{"formula": "RuSi", "sg": "Pm-3m", "case": "V migration by the vacancy mechanism, on Si's site, paired with a vacancy of Si", "xc": "r2SCAN", "net Bader charge of the V atom in the transition state [e]": 1.12, "magnetic moment of V at the transition state [Bohr magnetons]": 1.12, "saddle-point relaxation volume [Å^3]": 3.0, "shortest V–Ru separation in the transition-state geometry [Å]": 2.23, "shortest V–Si separation in the transition-state geometry [Å]": 2.89}
{"formula": "an extra V atom in amorphous TiB2", "case": "relaxed from the largest voids, mean over sites", "xc": "r2SCAN", "remark": "a learned potential made the glass", "Bader charge of V at rest [e]": 0.98, "volume enclosed by the zero-flux surfaces around V at its equilibrium site [Å^3]": 10.1, "V magnetic moment at the energy minimum [Bohr magnetons]": 0.2, "d_min(V–X) at rest, X = any neighbouring atom [Å]": 2.08}
{"formula": "Nb4N3", "sg": "I4/mmm", "case": "V migration by the vacancy mechanism, on Nb's site, paired with a vacancy of Nb", "xc": "r2SCAN", "Bader charge of V in the lowest-energy configuration [e]": 1.27, "magnetic moment of V in the lowest-energy state [Bohr magnetons]": 1.68, "defect-induced volume change upon relaxation, lowest-energy state [Å^3]": -5.9, "d_min(V-N) in the lowest-energy configuration [Å]": 2.15}
{"formula": "hexagonal MoC", "sg": "P-6m2", "case": "interstitial vanadium diffusion", "xc": "r2SCAN", "Bader charge of V in the lowest-energy configuration [e]": 0.70, "magnetic moment of V in the lowest-energy state [Bohr magnetons]": 0, "defect-induced volume change upon relaxation, lowest-energy state [Å^3]": 14.3, "d_min(V-C) in the lowest-energy configuration [Å]": 2.17, "d_min(V-Mo) in the lowest-energy configuration [Å]": 2.25}
{"formula": "4H-SiC", "sg": "P63mc", "case": "Ge on Si's site next to vanadium (V, which isn't a vacancy) on Si's site, 4H polytype, charge +1, on the Si site with 4 C at 1.89 to 1.90 Å and the Si site with 4 C at 1.88 to 1.89 Å, atom: V with 4 C at 1.92 Å, part of the defect", "xc": "r2SCAN", "ground-state partial charge on vanadium from Bader analysis [e]": 1.66}
{"formula": "trigonal Nb2N", "sg": "P-31m", "case": "vanadium on the Nb site", "xc": "r2SCAN", "Bader charge on V [e]": 0.89, "local magnetic moment on V [Bohr magnetons]": 0.38, "Ω_rel [Å^3]": -4.1, "d_min(V-N) [Å]": 2.09}